When CaMn2P2 (I4/mmm) (+1% biaxial strain in the (001) plane, other dimensions held) is calculated with r²SCAN, the theoretical band gap is 0.0 eV.
We ran EV93 on Sr3CoZnO6 (R-3c) (ferromagnetic (0001) sheets with alternating magnetization) and found that its density of states within about 0.4 eV of the Fermi level is 0.353 states/eV per atom and its largest spin moment on one atom is 0.728 μB.
When Sr2PtZn3Ga4 (P-4m2) is calculated with HISS, the volume is 20 Å³/atom.
We ran HSE06 on Cu2ZnTiS4 (Pmn21) and found that its theoretical smallest direct gap is 2.030 eV and its hole mass (harmonic mean over directions) is 0.810 m_e.
We ran PET-MAD-S 1.6 (machine-learned potential) on Na2TlInBr4 (P2/m) (P2/m atomic arrangement with 46% mixed pairs) and found that its volume is 31 Å³/atom.
When In4Ga2P3As3 (P3m1) is calculated with GAM, the shear modulus (Hill average) is 32.53 GPa, the Young's modulus (Hill average) is 80.41 GPa, the elastic constant C11 is 98.24 GPa, the elastic constant C12 is 30.37 GPa, the elastic constant C13 is 22.55 GPa and the elastic constant C33 is 109.2 GPa.
When Al3B3Sb4As2 (P3m1) (-1.6% biaxial strain in the (0001) plane) is calculated with LDA, the density of states within about 0.4 eV of the Fermi level is 0.142 states/eV per atom.
We ran LDA on Ga3AlBSb5 (R3m) (+1% biaxial strain parallel to (0001)) and found that its density of states within about 0.2 eV of the Fermi level is 0.039 states/eV per atom.
We ran PET-MAD-S 1.6 (machine-learned potential) on La2Cu6In (P-3m1) and found that its elastic constant C44 is 33.12 GPa, its Poisson's ratio (Hill average) is 0.393, its longitudinal speed of sound in a polycrystal is 3.527 km/s, its transverse speed of sound in a polycrystal is 1.482 km/s and its elastic Debye temperature is 190.2 K.
When FeCoPd2 (Pmmm) is calculated with WC, the theoretical band gap is 0.0 eV.
When ordered chalcopyrite zinc tin diphosphide is calculated with MGGAC, the onset of strong absorption (10 per μm) is 2.796 eV, the reflectance at 589 nm is 29.34 %, the refractive index at 589 nm is 3.362, the extinction coefficient at 589 nm is 0.080, the refractive index at 193 nm is 1.626 and the extinction coefficient at 193 nm is 2.634.
We ran HSE06 on ScGa2AlN4 (I-4) and found that its theoretical smallest direct gap is 4.429 eV.
We ran PBEsol on Pt8Ni (I4/mmm) and found that its lowest optical phonon at the zone centre (negative if imaginary) is 96.26 cm⁻¹.
When SrGe4Se4S (Immm) is calculated with PET-OMat-S (machine-learned potential) (remark: without LO-TO splitting), the highest zone-center phonon is 263 cm-1.
When BaLaFe2O6 (P4/mmm) is calculated with HSE06 (remark: doubtful: it includes the strain energy of another functional's geometry), the formation energy is -2.4 eV/atom.
When Ru6Al2GaB6 (C2/m) (using the Fe6Al2GaB6 cell parameters) is calculated with r²SCAN, the theoretical band gap is 0.0 eV.
When FePt2Zn (P4/mmm) is calculated with MACE-MPA-0 (machine-learned potential), the elastic constant C44 is 91.68 GPa, the Poisson's ratio (Hill average) is 0.321, the longitudinal speed of sound in a polycrystal is 4.482 km/s, the transverse speed of sound in a polycrystal is 2.301 km/s and the elastic Debye temperature is 315.8 K.
When Rb2In2As2O (C2/m) is calculated with HSE06, the volume is 28 Å³/atom.
We ran rMS-RPBEl on Zr2Pt2Se7Te (P3m1) (+3.6% shear strain between [1-100] and [11-20]) and found that its density of states within about 0.4 eV of the Fermi level is 0.203 states/eV per atom.
We ran LDA (VWN) on GaSnBi2 (Fm-3m) (remark: doubtful) and found that its mean Fermi velocity is 9.161 10⁵ m/s.
We ran PBEsol on CrPb4S2Te3 (I4mm) and found that its formation energy is -0.3 eV/atom.
When Gd2HfN2S2 (I4/mmm) is calculated with PBEsol, the largest spin moment on one atom is 6.761 μB.
We ran r²SCAN on WMn2AlB4 (Pmmm) and found that its longitudinal speed of sound in a polycrystal is 7.382 km/s, its transverse speed of sound in a polycrystal is 4.419 km/s and its elastic Debye temperature is 693.2 K.
We ran rVV10 on Sn4H8N2S2 (C2/c) (-1% biaxial strain parallel to (001)) and found that its hole mass (harmonic mean over directions) is 1.968 m_e, its energy relative to the unstrained cell is 0.310 meV/atom and its mean in-plane stress, positive in tension is -0.321 GPa.